monoclinic ZrO₂ [P2₁/c], Nb at the Zr position neighboring La at the Zr position (NbZr–LaZr), charge -1, spin 1/2, about C1 symmetry, nucleus: Nb with 7 O at 1.98 to 2.29 Å, part of the defect and with the most spin by HSE06 (remark: transition-metal guests' couplings missed their lab check; much of the isotropic part may be the PAW potential's error; the PAW potential put a test molecule's isotropic part far off; the orbital term is left out, and may be large) -> ⁹³Nb isotropic hyperfine coupling constant -253 MHz